DFT results

- diamond cubic Si (Fd-3m), interstitial Re, in its lowest form at each charge: DD-r2SCAN diagonal component of the isotropic elastic dipole tensor, P_11 = P_22 = P_33 (charge state -1, E_F at VBM, positive for lattice expansion) -1.0 eV